Compound	Case	Theory	Remark	Result
hydrogenated amorphous SiCN with 21 atomic percent hydrogen (simulated as Si46N32C26H28)	reaction Si-C + HF → Si-F + H-C of one molecule with one Si-C bond, at one 2.03 Å bond picked for a low transition state, with the attacked Si bonded to 2 N and 2 C, and the leaving C to 4 Si at angles of 112°, 121° and 131° to the bond, in the product	r²SCAN+rVV10	the glass is a bond-switching model	distance from the attacked Si to the leaving C 3.06 Å; distance from the attacked Si to the molecule's F 1.64 Å; distance from the molecule's F to the transferred H 1.97 Å; distance from the leaving C to the transferred H 1.07 Å
hydrogenated amorphous SiCN with 39 atomic percent hydrogen (simulated as Si36N22C28H54)	reaction Si-CH3 + CH3OH → Si-OCH3 + CH4 of one molecule with one Si-CH3 bond, reactant complex at a single typical site: bond length 1.86 Å, Si under attack with 3 N and 1 C neighbors, departing C with 3 H and 1 Si neighbors at 109°, 112° and 113° to the bond	r²SCAN+rVV10	the glass is a bond-switching model	distance from the attacked Si to the leaving C 1.87 Å; distance from the attacked Si to the molecule's O 4.26 Å; distance from the molecule's O to the transferred H 0.97 Å; distance from the leaving C to the transferred H 4.19 Å
a-SiC:H with 42 at.% H (modeled as Si40C44H60)	reaction Si-C + NH3 → Si-NH2 + H-C of one molecule with one Si-C bond, at one 1.91 Å bond picked as typical, with the attacked Si bonded to 4 C, and the leaving C to 1 H and 3 Si at angles of 107°, 111° and 115° to the bond, with the molecule beside it, before it reacts	r²SCAN+rVV10	the glass is a bond-switching model	distance from the attacked Si to the leaving C 1.92 Å; distance from the attacked Si to the molecule's N 3.24 Å; distance from the molecule's N to the transferred H 1.01 Å; distance from the leaving C to the transferred H 4.09 Å